DFT results

- CGeSi<sub>2</sub> (Cm, No. 8): GFN1-xTB (tight binding) ΔE<sub>mix</sub> vs. P63mc SiC and P63mc SiGe 80.96 meV atom⁻¹